Relaxed structures from a DFT study of the reaction O-W(NtBu)2(NMe2)* + H2O + H2O → O-W(NtBu)2(OH)* + HNMe2 + H2O (co-reactant's ligand exchange; following O-H* + W(NtBu)2(NMe2)2 → O-W(NtBu)2(NMe2)* + HNMe2; the grafted W is bonded to one O of the surface) on α-cristobalite SiO2(101) with 4.9 single silanols per nm²

They can include metastable forms, forms that only their symmetry keeps from distorting, and reference structures, such as a clean host or a free molecule. Many lattices were held, and may come from another functional. Learned potentials proposed many of the starting structures, and made any amorphous part.

A slab (10 C, 43 H, 3 N, 66 O, 32 Si and 1 W atoms), relaxed in r2SCAN+rVV10 with the first 40 atoms held:
155
Lattice="12.8567 0 0 -2.0524 12.6918 0 0 0 27.5" pbc="T T F"
H 7.08 2.814 6
H 3.353 5.987 6
H -0.375 9.16 6
H 8.755 12.333 6
H 1.73 0.184 6.474
H 10.859 3.357 6.474
H 7.132 6.53 6.474
H 3.405 9.703 6.474
O 5.86 1.102 7.332
O 2.133 4.275 7.332
O 11.262 7.448 7.332
O 7.535 10.621 7.332
Si 6.589 2.542 7.355
Si 2.862 5.715 7.355
Si -0.866 8.888 7.355
Si 8.264 12.061 7.355
Si 2.254 0.294 7.843
O 9.266 0.518 7.774
Si 11.383 3.467 7.843
O 5.539 3.691 7.774
Si 7.656 6.64 7.843
O 1.812 6.864 7.774
Si 3.929 9.813 7.843
O 10.942 10.037 7.774
O 0 2.816 7.898
O 9.129 5.989 7.898
O 5.402 9.162 7.898
O 1.675 12.335 7.898
Si 5.232 0.017 8.345
O 2.383 1.84 8.29
Si 1.505 3.19 8.345
O 11.512 5.013 8.29
Si 10.634 6.363 8.345
O 7.785 8.186 8.29
Si 6.907 9.536 8.345
O 4.058 11.358 8.29
O 7.806 2.577 8.414
O 4.078 5.75 8.414
O 0.351 8.923 8.414
O 9.48 12.096 8.414
Si 10.78 11.24 8.843
Si 9.107 1.718 8.853
O 10.408 2.676 8.866
Si 5.377 4.893 8.856
O 6.682 5.847 8.867
Si 1.647 8.064 8.852
O 2.954 9.017 8.868
O -0.772 12.193 8.867
O 5.239 0.627 9.84
O 1.553 3.851 9.814
O 10.638 6.989 9.835
O 6.95 10.175 9.825
O 8.932 1.131 10.349
O 1.416 7.491 10.345
O 10.574 10.655 10.332
O 5.182 4.332 10.36
O 0.116 2.143 11.173
Si 0.883 3.569 11.247
O 5.5 8.496 11.222
Si 4.63 0.387 11.314
O 9.22 5.339 11.309
Si 10.009 6.755 11.301
Si 6.301 9.908 11.273
O 1.822 11.649 11.359
O -0.158 4.751 11.597
O 5.279 11.106 11.627
O 3.604 1.586 11.658
O 9.008 7.967 11.665
Si -1.746 10.865 11.84
Si 9.437 1.336 11.876
Si 5.67 4.518 11.895
Si 1.945 7.645 11.867
O 3.424 7.014 11.997
O -0.285 10.206 12.026
O 10.92 0.737 12.102
O 7.136 3.883 12.111
O -1.594 12.432 12.214
Si 12.468 1.113 12.323
O 9.529 2.901 12.257
O 5.794 6.078 12.311
Si 4.944 7.449 12.332
O 2.081 9.192 12.31
O 5.83 0.44 12.398
O 2.029 3.571 12.385
Si 8.676 4.266 12.403
O 11.201 6.767 12.397
O 7.453 9.912 12.404
Si 1.243 10.571 12.423
O 8.422 0.525 12.837
Si 3.352 2.726 12.783
O 4.62 3.733 12.848
Si -0.36 5.87 12.753
O 0.932 6.842 12.842
Si 8.809 9.117 12.797
O 10.063 10.136 12.828
Si 5.079 12.241 12.765
O -0.15 1.814 13.781
O 5.14 8.107 13.808
O 8.81 4.875 13.902
H 4.917 9.042 13.919
O 1.375 11.159 13.911
H 0.773 1.822 14.086
O 2.974 2.07 14.217
O -0.689 5.143 14.173
H 9.703 5.074 14.213
O 4.842 11.472 14.178
H -0.425 4.218 14.255
O 8.7 8.505 14.292
H -0.762 9.595 14.379
H 7.941 7.939 14.467
H 5.73 2.418 14.639
H 3.56 1.414 14.67
H 4.132 11.836 14.741
H -1.495 12.063 14.694
H 7.063 1.297 14.978
C 6.333 1.971 15.43
H 3.292 7.717 15.361
C -0.759 9.572 15.473
N 4.602 0.263 15.8
H -0.052 8.804 15.797
H 11.088 9.282 15.793
W 1.589 11.406 15.803
C -1.394 11.89 15.772
H 6.89 2.775 15.92
H 5.098 9.545 16.016
N -0.395 10.865 16.068
H 10.471 11.593 16.145
H 0.931 0.145 16.251
C 3.004 7.688 16.413
N 2.482 10.041 16.413
C 5.462 1.24 16.462
H 3.97 2.821 16.47
H 1.946 7.428 16.483
H 3.589 6.906 16.905
H 4.979 12.51 16.932
C 4.756 9.395 17.04
C 3.269 9.039 17.087
C 4.596 2.283 17.186
C 6.395 0.537 17.454
H 5.346 8.59 17.487
H 4.944 10.314 17.6
H -0.609 10.452 17.623
H 5.235 3.008 17.698
O 1.073 12.116 17.839
H 3.935 1.825 17.926
H 7.037 1.266 17.958
H 3.792 12.68 18.229
H 1.845 12.413 18.332
H 0.531 11.457 18.388
C 2.791 8.996 18.545
H 1.722 8.782 18.601
O -0.515 10.322 18.643
H 2.982 9.953 19.04
H -1.355 10.58 19.035
H 3.338 8.218 19.086

A slab (10 C, 43 H, 3 N, 66 O, 32 Si and 1 W atoms), relaxed in r2SCAN+rVV10 with the first 40 atoms held:
155
Lattice="12.8567 0 0 -2.0524 12.6918 0 0 0 27.5" pbc="T T F"
H 7.08 2.814 6
H 3.353 5.987 6
H -0.375 9.16 6
H 8.755 12.333 6
H 1.73 0.184 6.474
H 10.859 3.357 6.474
H 7.132 6.53 6.474
H 3.405 9.703 6.474
O 5.86 1.102 7.332
O 2.133 4.275 7.332
O 11.262 7.448 7.332
O 7.535 10.621 7.332
Si 6.589 2.542 7.355
Si 2.862 5.715 7.355
Si -0.866 8.888 7.355
Si 8.264 12.061 7.355
Si 2.254 0.294 7.843
O 9.266 0.518 7.774
Si 11.383 3.467 7.843
O 5.539 3.691 7.774
Si 7.656 6.64 7.843
O 1.812 6.864 7.774
Si 3.929 9.813 7.843
O 10.942 10.037 7.774
O 0 2.816 7.898
O 9.129 5.989 7.898
O 5.402 9.162 7.898
O 1.675 12.335 7.898
Si 5.232 0.017 8.345
O 2.383 1.84 8.29
Si 1.505 3.19 8.345
O 11.512 5.013 8.29
Si 10.634 6.363 8.345
O 7.785 8.186 8.29
Si 6.907 9.536 8.345
O 4.058 11.358 8.29
O 7.806 2.577 8.414
O 4.078 5.75 8.414
O 0.351 8.923 8.414
O 9.48 12.096 8.414
Si 10.78 11.241 8.839
Si 9.108 1.718 8.854
O 10.409 2.676 8.866
Si 5.378 4.894 8.855
O 6.682 5.847 8.867
Si 1.647 8.066 8.854
O 2.955 9.016 8.868
O -0.772 12.193 8.868
O 5.242 0.627 9.84
O 1.55 3.835 9.823
O 10.642 6.99 9.834
O 6.954 10.167 9.828
O 10.563 10.643 10.32
O 8.936 1.13 10.35
O 5.184 4.336 10.36
O 1.413 7.51 10.353
O 0.124 2.126 11.202
O 5.505 8.488 11.231
Si 4.639 0.381 11.315
Si 0.89 3.552 11.262
O 9.244 5.311 11.293
Si 10.012 6.736 11.296
Si 6.308 9.896 11.276
O 1.836 11.64 11.356
O -0.148 4.736 11.616
O 5.286 11.096 11.625
O 3.61 1.575 11.665
O 8.99 7.93 11.664
Si -1.744 10.838 11.822
Si 9.442 1.323 11.879
Si 5.676 4.521 11.894
Si 1.945 7.656 11.875
O 3.42 7.018 11.992
O -0.278 10.188 11.987
O 10.924 0.721 12.103
O 7.143 3.886 12.105
O -1.594 12.4 12.213
Si 12.474 1.083 12.339
O 9.53 2.884 12.272
O 5.791 6.077 12.322
Si 4.939 7.447 12.343
O 2.077 9.198 12.35
O 5.84 0.431 12.396
O 2.035 3.552 12.403
Si 8.685 4.256 12.399
O 11.204 6.761 12.392
O 7.463 9.896 12.406
Si 1.234 10.579 12.426
O 8.429 0.508 12.837
Si 3.367 2.718 12.79
O 4.628 3.732 12.843
Si -0.357 5.868 12.757
O 0.933 6.842 12.845
Si 8.812 9.087 12.79
O 10.081 10.088 12.809
Si 5.085 12.226 12.765
O -0.143 1.745 13.813
O 5.115 8.102 13.821
O 8.82 4.884 13.89
H 4.891 9.036 13.934
O 1.297 11.204 13.904
H 0.777 1.747 14.122
O 3.026 2.062 14.235
H 9.715 5.067 14.205
O -0.697 5.165 14.187
H -0.553 9.219 14.162
O 4.848 11.45 14.172
H -0.397 4.255 14.307
O 8.723 8.484 14.291
H 7.98 7.901 14.478
H -1.475 11.601 14.596
H 3.649 1.425 14.662
H 5.691 2.564 14.705
H 7.057 1.438 14.798
H 4.158 11.824 14.755
C -0.496 9.057 15.237
C 6.371 2.051 15.386
H 3.193 7.758 15.532
H 0.397 8.475 15.461
H 11.465 8.503 15.538
H 10.333 10.62 15.633
C -1.595 11.199 15.603
N 4.739 0.242 15.772
W 1.607 11.479 15.796
H 6.971 2.811 15.895
N -0.431 10.355 15.938
H 5.058 9.569 16.017
H -1.647 12.027 16.309
C 5.617 1.21 16.42
N 2.457 10.127 16.49
C 2.979 7.776 16.602
H 3.949 2.598 16.69
H 5.234 12.547 16.723
H 1.934 7.501 16.763
H -0.491 10.156 16.942
H 3.608 7.024 17.088
C 4.754 9.495 17.061
C 3.268 9.161 17.194
C 6.626 0.491 17.318
C 4.749 2.144 17.281
O 0.567 12.275 17.288
H 2.978 0.44 17.538
H 5.347 8.71 17.537
H 4.979 10.443 17.552
H 5.364 2.948 17.695
H 7.244 1.219 17.851
H 4.32 1.61 18.136
H 4.054 12.56 18.052
H -0.085 11.2 18.554
C 2.857 9.197 18.669
H 1.792 8.989 18.785
O -0.469 10.374 18.916
H 3.059 10.183 19.097
H 3.429 8.452 19.23
H -1.295 10.636 19.332

A slab (10 C, 43 H, 3 N, 66 O, 32 Si and 1 W atoms), relaxed in r2SCAN+rVV10 with the first 40 atoms held:
155
Lattice="12.8567 0 0 -2.0524 12.6918 0 0 0 27.5" pbc="T T F"
H 7.08 2.814 6
H 3.353 5.987 6
H -0.375 9.16 6
H 8.755 12.333 6
H 1.73 0.184 6.474
H 10.859 3.357 6.474
H 7.132 6.53 6.474
H 3.405 9.703 6.474
O 5.86 1.102 7.332
O 2.133 4.275 7.332
O 11.262 7.448 7.332
O 7.535 10.621 7.332
Si 6.589 2.542 7.355
Si 2.862 5.715 7.355
Si -0.866 8.888 7.355
Si 8.264 12.061 7.355
Si 2.254 0.295 7.843
O 9.267 0.518 7.773
Si 11.383 3.467 7.843
O 5.539 3.691 7.773
Si 7.656 6.64 7.843
O 1.812 6.864 7.773
Si 3.929 9.813 7.843
O 10.941 10.037 7.773
O 0 2.816 7.898
O 9.129 5.989 7.898
O 5.402 9.162 7.898
O 1.675 12.335 7.898
Si 5.232 0.017 8.345
O 2.383 1.84 8.29
Si 1.505 3.19 8.345
O 11.512 5.013 8.29
Si 10.634 6.363 8.345
O 7.785 8.186 8.29
Si 6.907 9.536 8.345
O 4.058 11.358 8.29
O 7.806 2.577 8.414
O 4.078 5.75 8.414
O 0.351 8.923 8.414
O 9.481 12.096 8.414
Si 10.775 11.238 8.849
Si 9.108 1.719 8.854
O 10.408 2.678 8.865
Si 5.378 4.892 8.855
O 6.682 5.847 8.866
Si 1.652 8.066 8.854
O 2.954 9.021 8.866
O -0.774 12.187 8.868
O 5.235 0.65 9.836
O 1.523 3.839 9.817
O 10.667 7 9.826
O 6.943 10.175 9.822
O 10.519 10.66 10.335
O 8.939 1.147 10.356
O 5.189 4.325 10.358
O 1.465 7.493 10.355
O 0.118 2.122 11.228
O 9.215 5.312 11.222
O 5.49 8.488 11.212
O 1.746 11.665 11.231
Si 4.597 0.386 11.299
Si 0.867 3.561 11.258
Si 9.994 6.733 11.261
Si 6.27 9.91 11.257
O -0.18 4.744 11.603
O 8.965 7.929 11.598
O 5.244 11.106 11.59
O 3.592 1.59 11.693
Si 9.411 1.347 11.895
Si 5.666 4.527 11.894
Si 1.93 7.692 11.895
Si 11.042 10.827 11.855
O -0.348 10.173 11.986
O 7.14 3.917 12.135
O 3.41 7.099 12.145
O 10.889 0.75 12.151
O 9.516 2.912 12.289
O 5.785 6.092 12.284
O 2.027 9.253 12.301
Si 1.167 10.621 12.329
O -1.666 12.382 12.269
O 5.771 0.365 12.411
Si 12.448 1.094 12.375
O 2.036 3.612 12.365
Si 8.686 4.291 12.373
O 11.148 6.748 12.397
Si 4.959 7.475 12.368
O 7.429 9.922 12.386
Si -0.388 5.877 12.743
Si 8.74 9.05 12.746
O 8.356 0.554 12.825
Si 3.341 2.755 12.8
O 0.885 6.872 12.823
O 10.018 10.041 12.837
Si 5.056 12.214 12.763
O 4.625 3.745 12.852
O -0.146 1.782 13.831
O 8.908 5.007 13.827
O 5.181 8.199 13.817
O 1.269 11.334 13.762
H 0.78 1.778 14.131
H 6.094 8.211 14.143
O 2.92 2.172 14.246
H 9.814 4.961 14.169
O -0.726 5.167 14.172
O 8.398 8.321 14.165
H 4.818 10.523 14.199
O 4.909 11.484 14.204
H -0.354 4.289 14.321
H 8.691 7.406 14.267
H 3.494 1.583 14.81
H 6.67 1.261 14.998
H 5.569 2.651 15.091
H 2.986 8.401 15.05
H 1.296 7.935 15.339
H 10.462 11.258 15.62
W 1.264 11.697 15.633
C 6.175 1.955 15.677
H -1.063 10.1 15.682
C 2.283 8.029 15.799
N 4.256 0.483 15.995
H 2.614 7.034 16.113
H 6.946 2.531 16.197
C -1.492 10.977 16.177
N -0.547 12.095 16.16
H 0.032 0.888 16.298
N 1.815 10.272 16.508
C 5.321 1.187 16.693
H 1.675 1.416 16.733
C 0.961 0.594 16.8
H 4.606 12.185 16.767
H 4.337 9.47 16.93
C 2.227 8.977 17.002
H 4.037 2.896 17.09
H 11.09 10.714 17.205
C 6.203 0.204 17.461
C 4.657 2.188 17.647
H 0.206 8.42 17.569
C 3.608 9.093 17.651
H 0.728 0.388 17.853
H 7 0.741 17.984
H 3.942 8.113 18.004
C 1.202 8.457 18.016
H 5.416 2.749 18.198
H 3.573 12.334 18.199
H 1.477 7.447 18.331
H 4.013 1.675 18.369
H 1.447 11.245 18.367
H 3.577 9.775 18.505
H 1.16 9.091 18.905
O 1.252 11.547 19.274
H 1.504 12.476 19.279
O -1.512 11.232 19.549
H -0.539 11.312 19.528
H -1.708 10.819 20.393

A slab (10 C, 43 H, 3 N, 66 O, 32 Si and 1 W atoms), relaxed in r2SCAN+rVV10 with the first 40 atoms held:
155
Lattice="12.8567 0 0 -2.0524 12.6918 0 0 0 27.5" pbc="T T F"
H 7.08 2.814 6
H 3.353 5.987 6
H -0.375 9.16 6
H 8.755 12.333 6
H 1.73 0.184 6.474
H 10.859 3.357 6.474
H 7.132 6.53 6.474
H 3.405 9.703 6.474
O 5.86 1.102 7.332
O 2.133 4.275 7.332
O 11.262 7.448 7.332
O 7.535 10.621 7.332
Si 6.589 2.542 7.355
Si 2.862 5.715 7.355
Si -0.866 8.888 7.355
Si 8.264 12.061 7.355
Si 2.254 0.295 7.843
O 9.267 0.518 7.773
Si 11.383 3.467 7.843
O 5.539 3.691 7.773
Si 7.656 6.64 7.843
O 1.812 6.864 7.773
Si 3.929 9.813 7.843
O 10.941 10.037 7.773
O 0 2.816 7.898
O 9.129 5.989 7.898
O 5.402 9.162 7.898
O 1.675 12.335 7.898
Si 5.232 0.017 8.345
O 2.383 1.84 8.29
Si 1.505 3.19 8.345
O 11.512 5.013 8.29
Si 10.634 6.363 8.345
O 7.785 8.186 8.29
Si 6.907 9.536 8.345
O 4.058 11.358 8.29
O 7.806 2.577 8.414
O 4.078 5.75 8.414
O 0.351 8.923 8.414
O 9.481 12.096 8.414
Si 10.775 11.238 8.849
Si 9.108 1.72 8.854
O 10.408 2.678 8.865
Si 5.378 4.892 8.856
O 6.681 5.846 8.865
Si 1.651 8.066 8.854
O 2.955 9.019 8.866
O -0.773 12.187 8.868
O 5.24 0.651 9.834
O 1.529 3.839 9.817
O 10.669 7 9.825
O 6.944 10.171 9.824
O 10.519 10.662 10.336
O 8.939 1.15 10.357
O 5.186 4.324 10.358
O 1.455 7.496 10.355
O 0.125 2.113 11.213
O 9.216 5.31 11.217
O 5.499 8.481 11.219
O 1.764 11.649 11.22
Si 4.605 0.376 11.296
Si 0.874 3.552 11.256
Si 9.998 6.728 11.261
Si 6.277 9.904 11.263
O -0.174 4.733 11.608
O 8.971 7.924 11.603
O 5.253 11.102 11.599
O 3.591 1.572 11.689
Si 9.414 1.35 11.895
Si 5.664 4.518 11.895
Si 1.927 7.684 11.893
Si 11.047 10.826 11.854
O -0.341 10.174 11.977
O 10.893 0.751 12.147
O 7.141 3.911 12.128
O 3.408 7.086 12.122
O 9.521 2.914 12.291
O 5.781 6.082 12.292
O 2.029 9.242 12.313
Si 1.175 10.615 12.324
O -1.663 12.38 12.275
O 5.778 0.361 12.408
Si 12.451 1.093 12.366
O 2.038 3.591 12.37
Si 8.686 4.291 12.37
O 11.154 6.738 12.395
Si 4.954 7.465 12.365
O 7.438 9.914 12.391
Si -0.384 5.868 12.746
O 8.362 0.559 12.828
Si 3.346 2.733 12.799
O 4.626 3.727 12.849
O 0.888 6.864 12.827
Si 8.751 9.045 12.753
O 10.028 10.039 12.841
Si 5.066 12.216 12.766
O 1.27 11.348 13.748
O -0.14 1.795 13.817
O 8.902 5.014 13.821
O 5.146 8.187 13.818
H 0.792 1.816 14.099
O 2.922 2.137 14.241
H 9.804 4.963 14.17
O -0.722 5.158 14.175
H 6.051 8.215 14.162
O 8.428 8.317 14.175
H 4.734 10.553 14.215
O 4.93 11.498 14.212
H -0.369 4.27 14.312
H 8.686 7.389 14.254
H 3.494 1.541 14.795
H 6.54 1.459 14.951
H 2.825 8.041 15.016
H 5.393 2.78 15.248
W 1.364 11.598 15.638
C 6.063 2.061 15.727
H 10.679 10.824 15.719
H 1.271 7.692 15.801
N 4.283 0.422 16.008
C 2.342 7.826 15.971
H 0.101 0.591 16.068
H 6.843 2.623 16.249
H 4.601 9.393 16.25
H -0.83 9.773 16.185
N -0.437 11.843 16.339
H 2.752 6.888 16.359
N 2.031 10.168 16.396
C -1.349 10.703 16.427
H 1.659 1.233 16.638
C 0.961 0.4 16.72
C 5.314 1.166 16.718
H 4.709 12.257 16.651
C 2.597 8.969 16.962
C 4.099 9.154 17.189
H 3.894 2.714 17.285
C 6.286 0.205 17.397
H 11.085 10.621 17.438
H 4.532 8.231 17.585
H 0.599 0.338 17.755
C 4.601 2.031 17.765
H 7.063 0.771 17.92
H 4.281 9.96 17.902
H 3.715 12.276 18.131
H 0.826 8.586 18.157
H 5.331 2.625 18.321
C 1.909 8.675 18.299
H 0.298 11.56 18.34
H 4.056 1.398 18.473
H 2.276 7.73 18.708
H 2.127 9.467 19.02
O 0.192 11.534 19.307
H 0.107 10.596 19.506
H 1.888 11.718 20.048
O 2.796 11.549 20.359
H 2.958 12.212 21.035

A slab (10 C, 43 H, 3 N, 66 O, 32 Si and 1 W atoms), relaxed in r2SCAN+rVV10 with the first 40 atoms held:
155
Lattice="12.8567 0 0 -2.0524 12.6918 0 0 0 27.5" pbc="T T F"
H 7.08 2.814 6
H 3.353 5.987 6
H -0.375 9.16 6
H 8.755 12.333 6
H 1.73 0.184 6.474
H 10.859 3.357 6.474
H 7.132 6.53 6.474
H 3.405 9.703 6.474
O 5.86 1.102 7.332
O 2.133 4.275 7.332
O 11.262 7.448 7.332
O 7.535 10.621 7.332
Si 6.589 2.542 7.355
Si 2.862 5.715 7.355
Si -0.866 8.888 7.355
Si 8.264 12.061 7.355
Si 2.254 0.295 7.843
O 9.267 0.518 7.773
Si 11.383 3.467 7.843
O 5.539 3.691 7.773
Si 7.656 6.64 7.843
O 1.812 6.864 7.773
Si 3.929 9.813 7.843
O 10.941 10.037 7.773
O 0 2.816 7.898
O 9.129 5.989 7.898
O 5.402 9.162 7.898
O 1.675 12.335 7.898
Si 5.232 0.017 8.345
O 2.383 1.84 8.29
Si 1.505 3.19 8.345
O 11.512 5.013 8.29
Si 10.634 6.363 8.345
O 7.785 8.186 8.29
Si 6.907 9.536 8.345
O 4.058 11.358 8.29
O 7.806 2.577 8.414
O 4.078 5.75 8.414
O 0.351 8.923 8.414
O 9.481 12.096 8.414
Si 10.775 11.238 8.847
Si 9.108 1.719 8.854
O 10.408 2.677 8.865
Si 5.378 4.891 8.855
O 6.682 5.846 8.866
Si 1.651 8.066 8.855
O 2.955 9.02 8.866
O -0.773 12.187 8.869
O 5.236 0.648 9.838
O 1.524 3.84 9.816
O 10.67 6.999 9.826
O 6.947 10.178 9.82
O 10.516 10.658 10.332
O 8.937 1.147 10.356
O 5.186 4.318 10.356
O 1.464 7.5 10.359
O 0.129 2.117 11.226
O 9.233 5.3 11.221
O 5.503 8.475 11.198
O 1.759 11.653 11.23
Si 4.605 0.377 11.303
Si 0.876 3.557 11.26
Si 10.003 6.725 11.263
Si 6.276 9.902 11.254
O -0.169 4.74 11.613
O 8.967 7.913 11.604
O 5.245 11.091 11.594
O 3.594 1.573 11.706
Si 11.045 10.821 11.85
Si 9.414 1.339 11.895
Si 5.671 4.515 11.891
Si 1.935 7.691 11.899
O -0.345 10.167 11.973
O 10.895 0.743 12.141
O 7.149 3.91 12.121
O 3.417 7.1 12.137
O 9.521 2.901 12.298
O 5.787 6.079 12.28
O 2.027 9.249 12.324
Si 1.167 10.617 12.329
O -1.661 12.375 12.269
O 5.78 0.356 12.413
Si 12.453 1.088 12.369
O 2.05 3.608 12.362
Si 8.694 4.283 12.371
O 11.16 6.747 12.396
Si 4.969 7.467 12.357
O 7.435 9.914 12.382
Si 8.745 9.042 12.746
O 8.366 0.539 12.826
Si 3.349 2.745 12.805
Si -0.378 5.876 12.75
O 0.896 6.87 12.834
O 10.025 10.031 12.832
Si 5.063 12.201 12.766
O 4.64 3.726 12.855
O -0.144 1.776 13.826
O 8.906 5.002 13.825
O 5.2 8.194 13.8
O 1.248 11.345 13.757
H 0.783 1.772 14.123
H 6.114 8.208 14.124
H 9.808 4.956 14.174
O -0.72 5.17 14.18
O 8.404 8.323 14.169
H 4.8 10.511 14.198
O 4.917 11.47 14.206
O 2.913 2.175 14.253
H -0.347 4.293 14.332
H 8.7 7.41 14.279
H 3.459 1.575 14.83
H 2.74 8.335 15.094
H 6.608 1.034 15.169
H 5.6 2.498 15.171
H -1.208 10.138 15.432
H 10.325 11.304 15.395
W 1.131 11.678 15.63
C 6.134 1.784 15.803
H 0.374 7.949 15.89
C -1.653 10.983 15.968
N 4.12 0.444 16.068
C 3.059 8.359 16.138
N -0.704 12.096 16.06
H -0.119 0.894 16.217
H 3.956 8.979 16.208
H 6.919 2.325 16.339
H 3.315 7.34 16.446
N 1.617 10.24 16.518
C 0.779 0.554 16.744
C 5.189 1.106 16.802
H 1.502 1.371 16.773
C 0.697 8.043 16.931
C 1.946 8.926 17.023
H 10.89 10.648 16.963
H 4.34 12.015 17.003
H 3.965 2.881 17.09
H 0.914 7.04 17.312
H -0.12 8.471 17.518
C 5.964 0.096 17.646
C 4.545 2.176 17.692
H 0.482 0.281 17.766
H 6.778 0.597 18.178
H 5.317 2.732 18.229
H 3.882 1.72 18.433
H 1.078 11.329 18.381
H 3.26 12.313 18.384
C 2.426 9.014 18.474
H 3.264 9.71 18.562
H 2.758 8.029 18.813
H 0.607 12.681 18.906
H 1.624 9.345 19.139
O 0.733 11.766 19.18
O 11.041 10.637 19.305
H -0.916 11.01 19.375
H 10.808 10.376 20.2

A slab (10 C, 43 H, 3 N, 66 O, 32 Si and 1 W atoms), relaxed in r2SCAN+rVV10 with the first 40 atoms held:
155
Lattice="12.8567 0 0 -2.0524 12.6918 0 0 0 27.5" pbc="T T F"
H 7.08 2.814 6
H 3.353 5.987 6
H -0.375 9.16 6
H 8.755 12.333 6
H 1.73 0.184 6.474
H 10.859 3.357 6.474
H 7.132 6.53 6.474
H 3.405 9.703 6.474
O 5.86 1.102 7.332
O 2.133 4.275 7.332
O 11.262 7.448 7.332
O 7.535 10.621 7.332
Si 6.589 2.542 7.355
Si 2.862 5.715 7.355
Si -0.866 8.888 7.355
Si 8.264 12.061 7.355
Si 2.254 0.294 7.843
O 9.266 0.518 7.774
Si 11.383 3.467 7.843
O 5.539 3.691 7.774
Si 7.656 6.64 7.843
O 1.812 6.864 7.774
Si 3.929 9.813 7.843
O 10.942 10.037 7.774
O 0 2.816 7.898
O 9.129 5.989 7.898
O 5.402 9.162 7.898
O 1.675 12.335 7.898
Si 5.232 0.017 8.345
O 2.383 1.84 8.29
Si 1.505 3.19 8.345
O 11.512 5.013 8.29
Si 10.634 6.363 8.345
O 7.785 8.186 8.29
Si 6.907 9.536 8.345
O 4.058 11.358 8.29
O 7.806 2.577 8.414
O 4.078 5.75 8.414
O 0.351 8.923 8.414
O 9.48 12.096 8.414
Si 9.109 1.72 8.854
O 10.409 2.678 8.865
Si 5.378 4.891 8.854
O 6.681 5.848 8.866
Si 1.651 8.065 8.853
O 2.955 9.02 8.867
Si 10.776 11.238 8.85
O -0.773 12.188 8.869
O 5.241 0.654 9.833
O 1.529 3.841 9.817
O 10.67 7.002 9.825
O 6.936 10.18 9.823
O 10.53 10.663 10.34
O 8.942 1.148 10.357
O 5.188 4.313 10.353
O 1.456 7.489 10.352
O 0.122 2.124 11.222
O 9.211 5.324 11.222
O 5.493 8.493 11.218
O 1.763 11.66 11.227
Si 4.603 0.387 11.294
Si 0.873 3.562 11.258
Si 9.999 6.739 11.261
Si 6.273 9.916 11.265
O -0.17 4.747 11.605
O 8.976 7.939 11.601
O 5.25 11.111 11.616
O 3.587 1.584 11.683
Si 9.42 1.358 11.892
Si 5.669 4.515 11.887
Si 1.932 7.683 11.889
Si 11.053 10.834 11.861
O -0.334 10.185 11.998
O 7.144 3.908 12.128
O 3.411 7.081 12.122
O 10.895 0.755 12.152
O 9.531 2.924 12.278
O 5.79 6.082 12.265
O 2.04 9.242 12.295
Si 1.189 10.616 12.327
O -1.658 12.39 12.273
O 5.777 0.38 12.405
Si 12.453 1.101 12.374
O 2.039 3.604 12.371
Si 8.688 4.295 12.369
O 11.155 6.749 12.395
Si 4.958 7.462 12.355
O 7.438 9.928 12.387
Si -0.383 5.879 12.746
O 8.363 0.578 12.829
Si 3.345 2.743 12.796
O 4.628 3.734 12.847
O 0.891 6.873 12.831
Si 8.75 9.058 12.75
O 10.03 10.048 12.844
Si 5.065 12.24 12.771
O -0.139 1.796 13.827
O 8.904 5.005 13.826
O 5.163 8.162 13.815
O 1.321 11.325 13.762
H 0.791 1.816 14.112
H 6.077 8.2 14.136
O 2.926 2.144 14.238
H 9.807 4.956 14.172
O -0.726 5.167 14.173
O 8.407 8.329 14.167
O 4.927 11.549 14.231
H -0.358 4.288 14.323
H 8.704 7.416 14.271
H 4.703 10.611 14.255
H 3.497 1.542 14.787
H 6.674 1.434 15.058
H 5.488 2.755 15.124
H 2.92 7.896 15.223
W 1.523 11.567 15.644
C 6.116 2.094 15.726
H 10.992 10.391 15.943
H 0.193 0.234 15.958
N 4.318 0.465 15.986
H 4.867 9.324 15.987
H 6.835 2.715 16.269
H 1.51 7.674 16.279
C 2.593 7.82 16.261
N 2.338 10.21 16.397
N -0.248 11.652 16.437
H -0.415 9.549 16.526
H 1.642 1.055 16.584
C 1.015 0.168 16.681
C 5.282 1.276 16.716
H 3.071 6.943 16.709
C -1.036 10.437 16.662
H 4.715 12.412 16.886
H 3.809 2.842 17.036
C 2.982 9.088 17.03
C 4.502 9.27 17.012
C 6.201 0.381 17.546
H 4.987 8.418 17.498
H 4.789 10.183 17.537
C 4.481 2.214 17.629
H 0.577 0.134 17.687
H -1.459 10.436 17.673
H 6.902 0.99 18.123
H 5.161 2.866 18.184
H 3.561 12.464 18.24
H 3.888 1.637 18.343
H 0.646 11.824 18.335
H 1.407 8.943 18.526
C 2.499 8.998 18.482
H 2.909 8.106 18.963
H 2.847 9.871 19.043
O 0.72 11.903 19.304
H 1.27 11.153 19.551
H -1.026 11.671 19.826
O 10.874 11.483 19.854
H 10.56 11.893 20.663
